We ran HSE06 on NiB2O4 (#15) (magnetic ordering: 90° spiral) and found that its calculated bandgap is 5.2 eV.

When PbCd4S5 (I4/mmm) (on the lattice of PbCd4Se5) is calculated with HSE06, the calculated bandgap is 0.0 eV.

When InLaTeSe (#6) is calculated with M06-HF, the calculated bandgap is 4.6 eV.

When RhSi2 (#225) (cell parameters taken from RhGe2) is calculated with HSEsol, the calculated bandgap is 0.0 eV.

When SnNaBr3 (#4) is calculated with B1WC, the calculated bandgap is 3.1 eV.

We ran r2SCAN on Y4SiPTe2 (Imma) and found that its calculated bandgap is 0.0 eV.

We ran r2SCAN on Bi2Ba (#11) and found that its calculated bandgap is 0.0 eV.

We ran PBEsol on Sc2VAsO8 (Amm2) and found that its calculated bandgap is 3.1 eV.